DFT results

crystal; symmetry; functional; c13 [GPa]; c33 [GPa]; c44 [GPa]; Poisson's ratio (Voigt–Reuss–Hill average); polycrystalline longitudinal sound velocity [km s⁻¹]; isotropic aggregate V_S [km s⁻¹]
ordered Mg0.5Zn0.5Lu; P4/mmm, tetragonal; HSE06; 48.02; 53.04; 55.96; 0.291; 3.352; 1.821